Computed values

Crystal; Symmetry; System; Method; Result
C15 ZrMo2; Fd-3m; Ta substituting for Zr, 1 in 8; DFT (LDA); density of states within about 0.4 eV of the Fermi energy 0.643 states/eV per atom
In3GaAs4; P-43m; neutral missing Ga atom, 32-atom host supercell, chemical potentials taken from the elemental phases; DFT-PBE; defect formation energy 3.35 eV
TiCu; P4/mmm; (110) surface, 3.7 Å film; DFT-PBEsol; density of states within about 0.2 eV of the Fermi energy 1.492 states/eV per atom
SnCSi6; R3m; -; DFT-PBE; "a-axis length 7.530 Å; c-axis lattice parameter 9.344 Å; density 3.249 g/cm3; avg. NN distance rNN 2.180 Å; separation of the closest pair of atoms 2.027 Å"